{"compound": "IrAl intermetallic", "space_group": "Pm-3m", "system": "vacancy-mediated migration of Na, replacing aluminum, with an aluminum-site vacancy as its partner", "method": "r²SCAN", "remark": "not checked against measurements; the ideal crystal is unstable in this method; an upper bound; activation energies built on it missed their lab check", "migration energy for three-dimensional diffusion [eV]": 2.51, "E_saddle,max (solute hops) − E_min (solute–vacancy pair) [eV]": 2.43}
{"compound": "uncovered (10-10) face of ZnO in the wurtzite structure", "system": "reaction GaMe3 → GaMe2* + Me* (dissociative adsorption), 1.34 nm² surface cell", "method": "RPBE//r2SCAN+rVV10", "remark": "r2SCAN+rVV10 missed its lab check on barriers; a lower path may exist", "activation barrier from the adsorbed state [eV]": 0.55, "apparent activation energy (TS relative to the separated reactants) [eV]": 0.06, "ΔE‡_rev [eV]": 0.52}
{"compound": "NH3-promoted hydrolytic cleavage of the Si–O bond of Si(NH2)2(OH)-OSiH3 (a cluster representing silicon oxynitride) in water", "system": "with 3 extra explicit water molecules and 1 M etchant, via an associative route", "method": "PBE0-D3(BJ)/SMD//B3LYP-D4", "remark": "this method missed its lab check", "Gibbs energy of the third reaction intermediate (adduct) minus the summed Gibbs energies of the individual reactants at 25 °C [kJ mol⁻¹]": -7.8, "fourth transition-state free energy with respect to infinitely separated reactants (2 hydrogen transfers, 25 °C) [kJ mol⁻¹]": 23.3, "ΔG(separated reactants → adduct Int4) at 25 °C [kJ mol⁻¹]": 10.2, "Gibbs energy of the fifth transition state relative to the separated reactants (Si-O forms, 25 °C) [kJ/mol]": 59.2, "G(fifth intermediate, adduct) − G(separated reactants) at 25 °C [kJ mol⁻¹]": -9.9, "Gibbs free energy of TS6 (Si-O bond cleavage) relative to the separated reactants at 25 °C [kJ mol⁻¹]": 49.7}
{"compound": "Ru36Al24N40 with an amorphous structure", "system": "melt-and-quench structure, atoms held fixed", "method": "PBEsol + Kubo-Greenwood", "remark": "the same calculation in r2SCAN missed its lab check on glasses; the true value may be far higher, owing to localization; some light atoms bonded to each other; its elements have begun to separate, so it may depend on the cell's size; a learned potential made the glass", "residual resistivity [μΩ cm]": 342}
{"compound": "non-crystalline In-Zn oxide of metal composition In:Zn = 5:1", "system": "O atom (neighbours In at 2.10 Å (which has 5 O), In at 2.11 Å (5 O), In at 2.14 Å (5 O); 1.68 Å from the defect) at an O vacancy (charge +2; the missing O was bonded to 3 In and 1 Zn; nearest metals In at 2.2 Å, In at 2.3 Å, Zn at 2.7 Å, In at 2.7 Å and In at 3.4 Å)", "method": "r²SCAN", "remark": "such values missed their lab check; a learned potential made the glass", "C_Q (e²qQ/h) of ¹⁷O [MHz]": 5.21, "quadrupole asymmetry parameter η": 0.21}
{"compound": "F-43m InAs host with zirconium incorporated at 3.12% of the indium lattice positions (5.6×10²⁰ cm⁻³)", "system": "periodic array of neutral dopants, at the undoped r2SCAN+rVV10 lattice, site symmetry 222, no spin-orbit coupling", "method": "TASK on r2SCAN geometries", "remark": "not checked against measurements; another form is close in energy, and other methods may prefer it; dopant states pin the Fermi level, so the carrier count is an estimate", "shift of the valence band maximum on doping, referenced to the host atomic cores [eV]": -0.098, "spectral weight PKm(k) of the valence band edge state [%]": 93, "proportion of the VBM wavefunction residing on Zr [%]": 2.0, "valence band edge spin splitting (minority minus majority) [eV]": 0.013, "CBM energy of the doped crystal relative to the pristine CBM, after alignment at the host cores [eV]": 0.091, "spectral weight retained by the conduction band edge [%]": 94}
{"compound": "monoclinic HfO2", "system": "Al(Hf)-Ta(Hf) complex, charge 0, atom: O with 1 Al at 2.02 Å, 1 Ta at 2.05 Å and 1 Hf at 2.13 Å, 2.0 Å from the defect", "method": "r2SCAN ΔSCF", "remark": "such values missed their lab check", "oxygen 1s core-electron binding energy minus its value at the same site in the defect-free lattice [eV]": 0.04, "ΔEB(O 1s) relative to the perfect-crystal O site average [eV]": -0.20, "initial-state term of ΔEB(O 1s) (defective minus perfect crystal, same site) [eV]": 0.15, "core-hole screening component of the oxygen 1s XPS chemical shift vs. the same crystallographic site in the defect-free crystal [eV]": -0.11}
{"compound": "cubic InP", "space_group": "F-43m", "system": "Ag(In) center, total magnetic moment 1 μB for q = -1 and 0 μB for q = -2", "method": "DD-r2SCAN", "remark": "such values missed their lab check", "Eem for electron capture at q = -1 (vertical, if radiative) [eV]": 0.65, "vertical absorption energy for exciting an electron from the defect at charge -2 to the conduction band [eV]": 0.89, "vertical photoluminescence energy for hole capture at charge -2 [eV]": 0.59, "optical ionization energy (vertical) for hole detrapping from charge -1 [eV]": 0.83}
{"compound": "H interstitial in amorphous Ga-Sn-O (Ga:Sn = 1:1)", "system": "site average, EF at the conduction-band edge, referenced to ½H2", "method": "DD-PBE0", "remark": "a learned potential made the glass; not checked against measurements; some of its traps are shallow in r2SCAN, and may ionise in a larger cell", "energy of formation for charge state -1 [eV]": -0.35}
{"compound": "rutile GeO2", "system": "V(Ge) center, total magnetic moment 1 μB for q = -3 and 0 μB for q = -4", "method": "DD-r2SCAN", "offset ΔQ of the potential energy curve minima for charge states -3 and -4 [amu^½ Å]": 2.37, "maximum atomic displacement between charge states -3 and -4 [Å]": 0.17}
{"compound": "amorphous In-Ga-Zn oxide (In:Ga:Zn = 2:1:2)", "system": "Zn atom (bonded to 4 O; to 5 O without the defect; 2.40 Å from the defect) at an O vacancy (charge +2; the missing O was bonded to 1 In and 3 Zn; nearest metals Zn at 1.9 Å, Zn at 2.4 Å, Zn at 2.4 Å, In at 2.6 Å and Zn at 3.1 Å)", "method": "HSE06 on r2SCAN geometries", "remark": "such values missed their lab check; a learned potential made the glass", "QCC C_Q for Zn-67 [MHz]": -19.5}
{"compound": "amorphous SiO2 with 2.1 OSiMe3 and 2.1 OH groups per nm²", "system": "recoil ejection of OH from the surface, 8.33 eV center-of-mass recoil of OH along the outward normal, with its O atom 4.09 Å below the highest atom and 1 O-Si bond to the substrate, cell area 1.45 nm², T = 0 K, one trajectory", "method": "r2SCAN molecular dynamics", "remark": "may be off, as the trajectory didn't conserve energy well; a learned potential made the glass", "pull-back force on OH at 200.13 fs [eV/Å]": 0.05, "pull-back force on OH at 288.63 fs [eV/Å]": -0.02, "pull-back force on OH at 366.63 fs [eV/Å]": -0.08, "pull-back force on OH at 428.13 fs [eV/Å]": -0.01, "pull-back force on OH at 486.63 fs [eV/Å]": 0.04, "pull-back force on OH at 557.13 fs [eV/Å]": -0.01}
{"compound": "non-crystalline In-Ga oxide of metal composition In:Ga = 2:1", "system": "In atom (bonded to 6 O; 3.45 Å from the defect) at an O vacancy holding one H (charge +1; as H on metal; the missing O was bonded to 2 In and 1 Ga; nearest metals Ga at 1.9 Å, In at 2.1 Å, In at 2.7 Å, In at 3.3 Å and In at 3.5 Å)", "method": "HSE06 on r2SCAN geometries", "remark": "such values missed their lab check, which had only other elements; a learned potential made the glass", "¹¹⁵In quadrupole coupling C_Q (eQV_zz/h) [MHz]": -232}
{"compound": "interstitial-type O defect near the boundary of non-crystalline HfO2 on non-crystalline InGa3Zn2O8", "system": "on the amorphous HfO2 side of interface 1 at 3.1 Å, 1 Hf + 2 O neighbours in the +2 state and 4 Hf in the -2 state, Fermi level at the valence-band maximum of amorphous InGa3Zn2O8, isolated O2 molecules as reservoir", "method": "r²SCAN", "remark": "one site in one model; includes a wider rearrangement of the stack; not converged with the cell's size; its depth differs with its charge; not checked against measurements", "formation energy for a defect charge of -1 [eV]": 1.86}
{"compound": "monoclinic O2Zr", "system": "Al(Zr)-F(O) complex, charge +1, spin 1/2, on the O site with 3 Zr at a mean 2.09 Å, about C1 symmetry, nucleus: Al with 5 O at 1.85 to 1.98 Å, part of the defect, 2.93 Å from the atom with the most spin", "method": "r2SCAN on HSE06 geometries", "remark": "a lower, rearranged state exists", "quadrupole coupling constant CQ(²⁷Al) [MHz]": 9.74, "∫(ρ↑ − ρ↓) dV over the atom's Voronoi cell [electrons]": -0.004}
{"compound": "a-HfO2/a-Al2O3 interface with a nearby oxygen vacancy", "system": "1.9 Å into the a-HfO2 from interface 1", "method": "TASK", "remark": "one site in one model; the defect moves or rebonds away from this site; a lower structure may be missing; the same calculation in HSE06 missed its lab check", "(+2/-2) charge transition level above the a-HfO2 VBM [eV]": 4.25}
{"compound": "GaN:Ca,Hf (16.7 and 16.7 cat%, respectively), layered hexagonal structure with the layers fixed flat", "system": "lattice-matched in plane to wurtzite (0001), biaxially strained by -2%, one SQS supercell (Ga32Ca8Hf8N48)", "method": "r²SCAN", "remark": "not checked against measurements", "energy relative to the wz film [meV per formula unit]": 406.6}
{"compound": "gaseous CH2CCHCHCHCCH", "method": "PBE0-D3(BJ)", "dipole moment μ [D]": 0.93, "highest occupied molecular orbital energy [eV]": -6.49, "calculated ΔE_HOMO-LUMO [eV]": 5.05, "zero-point vibrational energy (ZPVE) [kJ mol⁻¹]": 260.7, "standard molar entropy at 298 K [J/(mol K)]": 349}
{"compound": "diamond(001)-2×1 with the rest of the surface covered by H", "system": "reaction SiH3* → SiH2* + H* (decomposition of an adsorbed fragment; the group's H moves to a surface C atom that is bonded to its site) at the two atoms of one dimer (C-SiH3 and bare C), 1.01 nm² surface cell", "method": "ωB97M-V//r2SCAN+rVV10 with a CCSD(T) cluster correction", "remark": "not checked against measurements", "reaction energy [eV]": -0.62}
{"compound": "TiN/o-Hf0.5Zr0.5O2/TiN stack in short circuit ((001)-oriented Pca2_1 film, Ti-terminated (111) electrodes)", "system": "8 cation planes thick, ordered alloy, rock-salt TiN strained to fit the film, abrupt single-domain model, polarization counted from cubic fluorite, with Y in place of all the outermost cations and 1/2 O removed for each outermost cation at its top interface, polarized away from the top interface", "method": "LDA on r2SCAN+rVV10 geometries", "remark": "not checked against measurements; the film became distorted at an interface", "electric field across the film thickness (negative when opposing the polarisation) [MV/cm]": -7.5}
{"compound": "non-crystalline In-Zn oxide of metal composition In:Zn = 1:2", "system": "O atom (bonded to 2 In and 2 Zn; 2.78 Å from the defect) at an O vacancy (charge +2; the missing O was bonded to 2 In and 2 Zn; nearest metals In at 2.4 Å, Zn at 2.5 Å, Zn at 2.7 Å, In at 2.8 Å and Zn at 2.9 Å)", "method": "HSE06 on r2SCAN geometries", "remark": "such values missed their lab check; a learned potential made the glass; includes a lasting rearrangement of the glass", "C_Q (e²qQ/h) of ¹⁷O [MHz]": 2.76}
{"compound": "amorphous In-Ga-Zn-O (In:Ga:Zn = 1:1:4)", "system": "random atom, defect-free", "method": "LAK ΔSCF on r2SCAN geometries", "remark": "not checked against measurements; a learned potential made the glass", "O 1s binding energy minus its mean over O atoms in the defect-free film, highest of 48 sites [eV]": 0.85, "O 1s binding energy shift scatter (1σ, 48 sites) [eV]": 0.34, "average O 1s binding energy of the 3 sites bonded to 2 Ga and 1 Zn minus the average for O in the defect-free film [eV]": 0.49, "average O 1s binding energy of the 11 sites bonded to 1 Ga and 2 Zn minus the average for O in the defect-free film [eV]": -0.08, "average O 1s binding energy of the 3 sites bonded to 2 In and 2 Zn minus the average for O in the defect-free film [eV]": -0.21}
{"compound": "HfO4Si", "space_group": "I41/amd", "system": "Ge(Hf) center, total magnetic moment 1 μB for q = -1 and 0 μB for q = -2", "method": "HSE", "remark": "one charge is never the lowest (negative U); such energies were too low in their lab check", "Eem for electron capture at q = -1 (vertical, if radiative) [eV]": 1.86, "vertical absorption energy for exciting an electron from the defect at charge -2 to the conduction band [eV]": 4.65, "vertical photoluminescence energy for hole capture at charge -2 [eV]": 2.59, "optical ionization energy (vertical) for hole detrapping from charge -1 [eV]": 5.38}
{"compound": "Ruddlesden-Popper-type Sr4Ti3O10 with 2 La and 2 Sc substituting for Sr and Ti, respectively, per 2 formula units", "system": "lowest-energy configuration found, zero stress, SG P1, ideal RP-cell axes a ≤ b", "method": "PBEsol on r2SCAN+rVV10 geometries", "remark": "this method missed its lab check; the Ruddlesden-Popper cell can't hold tilts that may lower it", "optical dielectric constant along the a axis": 5.28, "ε∞ along b": 5.29, "high-frequency dielectric constant along c": 5.16}